DFT results

Ga3Al3TeSe2S3 (P31m) was studied in M06-SX (remark: doubtful: it includes the strain energy of another functional's geometry), where its alloy formation enthalpy from the P3m1 parent compounds GaAlTeS and GaAlSeS equals -1.256 meV/atom.
trigonal Al3Ga3S3SeTe2 (P31m, no. 157) was studied in M06-SX (remark: doubtful: it includes the strain energy of another functional's geometry), where its alloy formation enthalpy from the P3m1 parent compounds GaAlTeS and GaAlSeS equals -1.432 meV/atom.